Formula; Space group; System; Theory; Remark; Formation energy with Fermi level at valence band top (charge +2) [eV]; Formation energy with Fermi level at valence band top (charge +1) [eV]; Formation energy with Fermi level at valence band top (charge 0) [eV]; Formation energy with Fermi level in mid gap [eV]
4H-SiC; P63mc; Pb on C's site, on the 2b site with 4 Si neighbours at a mean 1.88 Å, in the growth that favours it most, with chemical potentials relative to the elements of 0 eV for Pb and -0.59 eV for C; r2SCAN with HSE06 band edges; "not converged with the cell's size; not checked against measurements"; 7.24; 7.99; 9.27; 9.27